With LDA, we obtain for Hf2TiTe6 (C2/m) a D(E) averaged from about 0.2 eV below to about 0.2 eV above E_F of 0.364 states/eV per atom.

Calculations on Bi2SnZr6 (P-62m, No. 189) with PET-OMat-S (machine-learned potential) (remark: without LO-TO splitting) yield a highest Γ-point phonon frequency of 241 cm^-1.

With r2SCANh, we obtain for HgLi2SiSe3Te (Cc, No. 9) a calculated band-gap energy of 1.89 eV.

Calculations on RhRb3O4 (I4/mmm, No. 139) with SCAN (remark: doubtful: the run may have ended in a false, metastable or unconverged electronic or spin state) yield a magnetization M of 0.00 μ_B/atom.

With PET-OMat-S (machine-learned potential), we obtain for Al2Ga2NP3 (Cm, No. 8) (ε_biax = +2% in the (100) plane) a mean atomic volume of 18.4 A^3/atom.

With LDA, we obtain for CrZr3Se6 (R-3, No. 148) (remark: doubtful: it includes the strain energy of another functional's geometry) a formation energy from the elements of -1.16 eV per atom.

With r2SCAN, we obtain for HgCd2S3 (I4/mmm, No. 139) a cell length a of 3.862 Å, a c-axis length of 16.62 Å, a crystal density of 6.989 g/cm3 and an average nearest-neighbor distance of 2.731 Å.

Calculations on Ga3Ba4Ge (Pmm2, No. 25) with PBEsol yield a calculated band-gap energy of 0.00 eV.

With PBEsol, we obtain for MoLaN3 (P21/m, No. 11) (ε_biax = +1% in the (001) plane) a calculated direct band gap of 1.286 eV.

Calculations on La3Ir7Pd2 (R-3m) with HSE06 yield a mean atomic volume of 18.3 A^3/atom.

Calculations on LaNiSi (I41md) with SevenNet-0 (machine-learned potential) yield a formation energy from the elements of -0.74 eV per atom.

With HSE06, we obtain for RuLa2LiO6 (P21/c, No. 14) (+1% uniaxial strain parallel to [100]) a magnetization M of 0.30 μ_B/atom.